| crystal | symmetry | case | method | result |
|---|---|---|---|---|
| SrTiSb2 | R-3m | - | r2SCAN meta-GGA | enthalpy of formation -0.81 eV per atom |
| Cu5Sn | F-43m | - | vdW-DF3-opt2 | N(E) within ~0.4 eV of EF 0.387 states/eV per atom |
| HfSnS3Se | P-1 | bromine substituting for selenium, 1 in 4 | r2SCAN+D3(BJ) | ΔE_sub -0.07 eV |
| Pd8Cu3 | C2/m | (100) surface, 8.3 Å film | DFT (PBEsol) | N(E) within ~0.2 eV of EF 1.386 states/eV per atom |